First-principles data

MgPtNiAl(110) slab (space group F4̄3m), 8.5 Å thick film by DFT (r2SCAN) -> density of states within about 0.2 eV of the Fermi level 0.381 states/eV per atom
Chevrel-phase YMo6S8 (space group R-3), neutral Y interstitial, 30-atom cell by DFT (r2SCAN) (remark: doubtful: the average over energy may be far from the value at the Fermi level itself, and can even change the other way) -> density of states within about 0.4 eV of the Fermi level 0.185 states/eV per atom